Task: estimate the DFT-HSE06 result for lead substituting for indium (Pb_In) (next to 12 Cu, 3 In and 1 Mg) in MgCu₈In₃ (P3m1) (substitution level 1/9).
Answer: substitution energy 0.57 eV